Task: estimate the MACE-MPA-0 (machine-learned potential) result for GaTi4C2O [P-6m2].
Answer: elastic constant C44 67.28 GPa, VRH Poisson's ratio 0.259, isotropic aggregate VP 7.133 km/s, transverse elastic wave velocity in the polycrystal 4.070 km/s and ΘD (elastic) 590.5 K

Q: What does PET-MAD-S 1.6 (machine-learned potential) give for BiInNaH [P6_3mc]?
A: The elastic constant C44 is 10.95 GPa, the VRH Poisson's ratio is 0.265, the isotropic aggregate VP is 2.794 km/s, the transverse elastic wave velocity in the polycrystal is 1.580 km/s and the ΘD (elastic) is 177.0 K.

Task: estimate the MACE-MPA-0 (machine-learned potential) result for Ni9Fe2Si [P4/mmm].
Answer: elastic constant C44 130.2 GPa, VRH Poisson's ratio 0.300, isotropic aggregate VP 6.345 km/s, transverse elastic wave velocity in the polycrystal 3.391 km/s and ΘD (elastic) 506.5 K

Task: estimate the PET-MAD-S 1.6 (machine-learned potential) result for Ag3HfF7 [R3m].
Answer: elastic constant C44 16.11 GPa, VRH Poisson's ratio 0.385, isotropic aggregate VP 3.399 km/s, transverse elastic wave velocity in the polycrystal 1.472 km/s and ΘD (elastic) 205.6 K

Q: What does HSE06 give for AlAgNiHf [F-43m]?
A: The elastic constant C44 is 73.33 GPa and the VRH Poisson's ratio is 0.381.

Q: What does PET-OMat-S (machine-learned potential) give for Ga3Zn4MnY2 [P-4m2]?
A: The elastic constant C44 is 45.33 GPa, the VRH Poisson's ratio is 0.288, the isotropic aggregate VP is 4.418 km/s, the transverse elastic wave velocity in the polycrystal is 2.411 km/s and the ΘD (elastic) is 303.3 K.

Q: What does SevenNet-0 (machine-learned potential) give for AgAu3Al4O8 [R-3m]?
A: The elastic constant C44 is 25.52 GPa, the VRH Poisson's ratio is 0.346, the isotropic aggregate VP is 5.383 km/s, the transverse elastic wave velocity in the polycrystal is 2.612 km/s and the ΘD (elastic) is 387.1 K.

Q: What does SevenNet-l3i5 (machine-learned potential) give for GaAgLiBO4 [I-4]?
A: The elastic constant C44 is 55.42 GPa, the VRH Poisson's ratio is 0.331, the isotropic aggregate VP is 5.833 km/s, the transverse elastic wave velocity in the polycrystal is 2.934 km/s and the ΘD (elastic) is 446.6 K.